With B2GP-PLYP-D3(BJ)//ωB97X-D3(BJ), we obtain for gaseous VI2⁺ (triplet, cation of: vanadium diiodide) (remark: the singlet is spin-contaminated, so the true gap is probably about twice this; spin-contaminated) an electronic energy of the singlet relative to the triplet of 0.12 eV.